DFT results

Compound  Symmetry  System  Method  Remark  Result
alpha-SrCr₂O₄  -  (2 0 1) face, terminated by Sr (out of SrO₈) over 8 O (out of SrO₈) and Sr₂Cr₈, from the bulk band edges  HSE06  -  electron affinity 1.1 eV
Ta3Zn2N  P4132  neutral Ta vacancy, Ta-rich  r²SCAN  -  formation energy 3.0 eV
Y₁₁Ni₄In₉  Cmmm  (0 1 0) face, terminated by a half-occupied layer of In over 2 Y  r²SCAN  -  work function 3.6 eV
SrZn2Sb2  P-3m1  Li on Zn's site  r²SCAN+rVV10 with HSE06 band edges  -  transition level above valence band (0/-1) 0.01 eV; transition level below conduction band (0/-1) 0.36 eV
Hf₇TiO₁₆  P1  F_{O} center, at (0.35, 0.71, 0.39), Wyckoff 1a  r²SCAN with HSE06 band edges  further charges may be stable  transition level above valence band (+1/0) 3.71 eV; transition level below conduction band (+1/0) 1.03 eV
Sr₂Zn₂As₃  C2/m  V_{As} center, on the 4i (0.43, 0, 0.38) site  HSE06  -  transition level above valence band (+1/0) 0.55 eV; transition level below conduction band (+1/0) 0.10 eV; transition level above valence band (0/-1) 0.59 eV; transition level below conduction band (0/-1) 0.07 eV
lanthanum zirconate  C2/m  Zrᵢ center  r²SCAN with HSE06 band edges  further charges may be stable  transition level above valence band (+1/0) 4.77 eV; transition level below conduction band (+1/0) 0.87 eV; transition level above valence band (0/-1) 5.25 eV; transition level below conduction band (0/-1) 0.39 eV; transition level above valence band (-1/-3) 5.63 eV; transition level below conduction band (-1/-3) 0.00 eV
CaBe2Ge2-type LaNi₂As₂  -  (1 0 0) face, terminated by LaNi₂As₂ over LaNi₂As₂  r²SCAN  -  work function 3.9 eV
smithsonite (zinc carbonate)  -  F_{O} center, Δμ at the growth limit of lowest defect ΔHf  r²SCAN with HSE06 band edges  -  formation energy with Fermi level in mid gap 1.86 eV
V₂SiO₄  Fd3̄m  (1 1 0) face, terminated by a half-occupied layer of V over O  r²SCAN+U  -  moment within spheres of topmost atoms (V) 1.61 μB
barium monoaluminate  P2₁2₁2₁  (0 1 0) face, terminated by 2 Al over 2 O, from the bulk band edges  HSE06  -  ionization energy 7.4 eV
CdAlSbS  R3m  (112̄0) face, terminated by CdAlSbS over CdAlSbS  r²SCAN+rVV10  -  surface energy 0.6 J/m2
alpha-zinc metaphosphate  -  (0 1 0) face, terminated by 2 O over Zn  r²SCAN  -  surface energy 0.9 J/m2
Co₄Pt₅  I4/mmm  (3 0 1) face, terminated by Co₄Pt₅ over Co₄Pt₅  r²SCAN  -  surface energy 1.8 J/m2
Hf5TaC6  C2/m  dilute O solute on C's site  r²SCAN  -  heat of solution at saturation 0.31 eV; change of volume -0.4 Å³ per solute atom
HZO  Pc  Ta_{Hf}-Sr_{Hf}, ordered alloy phase  HSE06  Sr_Hf–Ta_Hf(-6) can rearrange into a lower defect; some electrons of Sr_Hf–Ta_Hf(-6) may be the host's own; Sr_Hf–Ta_Hf(-6) may not be converged; some electrons of Ta_Hf(-4) may be the host's own  binding energy (positive if they attract) (Fermi level at the conduction band's bottom) -0.72 eV